Calculated properties

formula, symmetry, system, functional, remark, smallest-magnitude principal value of the ¹⁷O hyperfine tensor [MHz], ¹⁷O principal hyperfine coupling constant (middle by magnitude) [MHz], largest-magnitude principal value of the ¹⁷O hyperfine tensor [MHz], core-polarization contribution to the ¹⁷O isotropic hyperfine coupling constant [MHz]
baddeleyite-type HfO₂, -, "silicon–tin defect pair (SiHf–SnHf), charge +1, spin 1/2, about C1 symmetry, nucleus: O with 1 O at 2.14 Å and 3 Hf at 2.14 to 2.18 Å, with the most spin", HSE06 hybrid DFT, -, 18.8, 19.9, -274, 84.0
α-Al₂O₃, -, "lanthanum–lanthanum defect pair (LaAl–LaAl), charge +1, spin 1/2, about C1 symmetry, nucleus: O with 2 Al at 1.88 to 1.94 Å and 2 La at 2.20 to 2.41 Å, 2.16 Å from the atom with the most spin", HSE06 hybrid DFT, -, -1.85, -2.50, -200, 55.5
HfSiO4, I41/amd, "Ti on Hf's site next to Y on Hf's site, charge 0, spin 1/2, about C1 symmetry, nucleus: O with 1 Si at 1.67 Å, 1 Ti at 2.04 Å and 1 Hf at 2.69 Å, 2.21 Å from the atom with the most spin", HSE06 hybrid DFT, -, 3.08, 3.68, -204, 58.9
ordered Hf₀.₅Zr₀.₅O₂, Pc, "silicon–silicon defect pair (SiHf–SiHf), polar orthorhombic phase, Hf and Zr in alternate (001) planes, charge +1, spin 1/2, about C1 symmetry, nucleus: O with 1 Si at 1.81 Å and 2 Zr at 2.33 to 2.66 Å, with the most spin", HSE06 hybrid DFT, "a lower, rearranged state exists", 63.0, 63.3, -278, 98.2